PBE0-D3(BJ) on r2SCAN+rVV10 geometries gives the reaction Si-OH + HBr → Si-Br + H2O of one molecule with one Si-OH bond in amorphous SiO2 with one OH group to six Si (modelled as Si36O75H6) (lowest found in a search over such bonds) (remark: the same calculation in r2SCAN+rVV10 missed its lab check on reaction energies; the glass is a bond-switching model) a reaction energy ΔE (from the isolated molecule and bare glass, byproduct released as gas, negative if favorable) of 0.06 eV.